| compound | space group | case | method | remark | lowest zone-center optical phonon frequency (negative if imaginary) [cm⁻¹] |
|---|---|---|---|---|---|
| LiSb3O4Cl2 | #38 | +2% biaxial strain in the (100) plane | PBE0 | - | 60.37 |
| wurtzite GaP | #186 | +0.5% biaxial strain in the (11-20) plane | GGA-PBEsol | - | 74.50 |
| In4Al3P6Sb | #8 | +4.5% shear strain between [001] and [010] | PET-OMAD-S (machine-learned potential) | - | 48.61 |
| HfRh2Ni | #123 | - | HSE12 | - | 140.2 |
| K4H2ClBr | #10 | +3% biaxial strain in the (001) plane, other dimensions held | PET-OMat-S (machine-learned potential) | - | 50.94 |
| SrBi2ZrO6 | #148 | - | LDA | - | 107.8 |
| Ba2IrZnO6 | #225 | +2% biaxial strain in the (001) plane | PET-OMat-S (machine-learned potential) | not the ground state | 63.66 |
| VNi2Sn | #225 | on the lattice of NbNi2Sn | HSE06 | - | -107.4 |